Calculated properties

| Formula | Symmetry | System | Theory | Remark | Result |
|---|---|---|---|---|---|
| Sc6MoO12(0001) surface | R-3 | - | r²SCAN+rVV10 | - | surface energy γ 1.02 J/m^2 |
| SrCa2CdO4 | Cmmm | - | HSE06 hybrid DFT | - | calculated band gap Eg 4.04 eV |
| Cd2B2O5 | P-1 | - | r2SCAN meta-GGA | - | κ_lat along the a axis at 300 K from the phonon Boltzmann equation in r2SCAN 2.77 W m-1 K-1; r2SCAN lattice thermal conductivity κL in the b direction at 300 K from the phonon Boltzmann equation 2.32 W m-1 K-1; lattice thermal conductivity along [001] at 300 K obtained by solving the BTE with r2SCAN force constants 2.19 W m-1 K-1; cutoff MFP giving half of the total lattice thermal conductivity at 300 K by the BTE with the r2SCAN meta-GGA 16.1 nm; direction-averaged phonon thermal conductivity of the isotopically pure crystal at 300 K from the Boltzmann transport equation with r2SCAN 2.45 W m-1 K-1; four-phonon (4ph) share of scattering among the phonons responsible for heat transport at 300 K from the Peierls–Boltzmann equation in r2SCAN 20.6 % |
| CuAlSeS | I2_12_12_1 | - | r2SCAN meta-GGA | - | ion-clamped dielectric constant (r²SCAN) 6.48 |
| Zn2In2O5 | R3m | - | HSE06 hybrid DFT | - | calculated smallest direct gap 2.46 eV |
| NdRh3H6 | Cm | - | r2SCAN meta-GGA | 4f moments left out | net magnetization 0.00 μ_B/atom |
| Ag2CuCoO4 | P2/m | - | r2SCAN meta-GGA | - | K0 170 GPa |
| CaGeSe2 | R-3m | temperature: 900, bands: hse06, carriers: holes, doping: 19 | phonons at Γ and the response to a field (r²SCAN+rVV10) | - | effective polar phonon energy 23 meV |
| double perovskite Sr2AlTaO6 | Fm-3m | - | r²SCAN0 | - | atomic volume 11.6 A^3/atom |
| SrLaBi | I4/mmm | - | r²SCAN+rVV10, for the best-conducting or the mean polarisation | above a zero of ε1 at 1.38 eV that is too damped to count | ħω_p of the lowest plasmon (most conductive polarisation or polarisation average) 10.72 eV |
| CsCl-type ScPd(111) surface | - | - | r2SCAN meta-GGA | - | surface energy γ 1.46 J/m^2 |
| Gd3CuO6 | Cmmm | - | r²SCAN+U, with HSE06's ε∞ | - | highest Γ-point phonon frequency including LO–TO splitting 664 cm-1 |